Calculated properties

formula & symmetry & case & method & remark & result \\
\hline
wurtzite GaN & P6$_3$mc, #186 & $\mathrm{Li_{Ga}}$-$\mathrm{B_{Ga}}$ associate & r²SCAN & - & E$_{bind}$ (energy cost of separating the pair) for $\mathrm{B_{Ga}}^{×}$ + $\mathrm{Li_{Ga}}^{×}$ ⇌ ($\mathrm{B_{Ga}}$–$\mathrm{Li_{Ga}}$)$^{×}$ 0.32 eV; E$_{bind}$ (energy cost of separating the pair) for $\mathrm{B_{Ga}}^{×}$ + $\mathrm{Li_{Ga}}$′ ⇌ ($\mathrm{B_{Ga}}$–$\mathrm{Li_{Ga}}$)′ 0.35 eV; E$_{bind}$ (energy cost of separating the pair) for $\mathrm{B_{Ga}}^{×}$ + $\mathrm{Li_{Ga}}$′′ ⇌ ($\mathrm{B_{Ga}}$–$\mathrm{Li_{Ga}}$)′′ 0.19 eV \\
monoclinic hafnium zirconium oxide (HfZrO$_4$) & Pc, #7 & $\mathrm{Mg_{Hf}}$-$\mathrm{F_{O}}$ associate, an ordered alloy & HSE06 & - & E$_{bind}$ (energy cost of separating the pair) for $\mathrm{F_{O}}^{•}$ + $\mathrm{Mg_{Hf}}$′′ ⇌ ($\mathrm{F_{O}}$–$\mathrm{Mg_{Hf}}$)′ 0.85 eV \\
quartz (SiO$_2$) & P3$_2$21, #154 & $\mathrm{C_{Si}}$-$\mathrm{C_{Si}}$ associate & r²SCAN & the host may rearrange around C_Si–C_Si(-2); some electrons of C_Si–C_Si(-2) may be the host's own; some electrons of C_Si(-2) may be the host's own; the host may rearrange around C_Si(-2) & E$_{bind}$ (energy cost of separating the pair) for $\mathrm{C_{Si}}$′′ + $\mathrm{C_{Si}}^{×}$ ⇌ ($\mathrm{C_{Si}}$–$\mathrm{C_{Si}}$)′′ 1.58 eV \\
monoclinic HfO2 & P21/c & S on O's site next to a vacancy of Hf & HSE06 & the host may rearrange around S_O–v_Hf(+4); S_O–v_Hf can rearrange into a lower defect; S_O(+8) may not be converged; v_Hf(+1) can rearrange into a lower defect; the host may rearrange around v_Hf(+1); a lower state of v_Hf(+1) may be missing & E$_{bind}$ (energy cost of separating the pair) for Fermi level at the host's own trapped hole's level 5.69 eV \\
alpha-Al$_2$O$_3$ & R$\bar{3}$c, #167 & $\mathrm{V_{Al}}$-$\mathrm{C_{Al}}$ associate & PBE0 & v_Al can rearrange into a lower defect & E$_{bind}$ (energy cost of separating the pair) for $\mathrm{C_{Al}}^{•}$ + $\mathrm{V_{Al}}^{×}$ ⇌ ($\mathrm{C_{Al}}$–$\mathrm{V_{Al}}$)$^{•}$ 1.57 eV; E$_{bind}$ (energy cost of separating the pair) for $\mathrm{C_{Al}}^{•}$ + $\mathrm{V_{Al}}$′ ⇌ ($\mathrm{C_{Al}}$–$\mathrm{V_{Al}}$)$^{×}$ 1.98 eV; E$_{bind}$ (energy cost of separating the pair) for $\mathrm{C_{Al}}^{•}$ + $\mathrm{V_{Al}}$′′ ⇌ ($\mathrm{C_{Al}}$–$\mathrm{V_{Al}}$)′ 2.22 eV; E$_{bind}$ (energy cost of separating the pair) for $\mathrm{C_{Al}}^{•}$ + $\mathrm{V_{Al}}$′′′ ⇌ ($\mathrm{C_{Al}}$–$\mathrm{V_{Al}}$)′′ 2.40 eV \\
β-Ga$_2$O$_3$ & C2/m, #12 & $\mathrm{S_{O}}$-$\mathrm{Ge_{Ga}}$ associate & r²SCAN & - & E$_{bind}$ (energy cost of separating the pair) for $\mathrm{Ge_{Ga}}^{•}$ + $\mathrm{S_{O}}^{••}$ ⇌ ($\mathrm{Ge_{Ga}}$–$\mathrm{S_{O}}$)$^{•••}$ -0.97 eV; E$_{bind}$ (energy cost of separating the pair) for $\mathrm{Ge_{Ga}}^{•}$ + $\mathrm{S_{O}}^{×}$ ⇌ ($\mathrm{Ge_{Ga}}$–$\mathrm{S_{O}}$)$^{•}$ -0.14 eV \\
monoclinic ZrO2 & P21/c & N on O's site next to Sc on Zr's site & r²SCAN & N_O–Sc_Zr(+4) may not be converged & E$_{bind}$ (energy cost of separating the pair) for $\mathrm{N_{O}}^{•••••}$ + $\mathrm{Sc_{Zr}}$′ ⇌ ($\mathrm{N_{O}}$–$\mathrm{Sc_{Zr}}$)$^{••••}$ 1.33 eV \\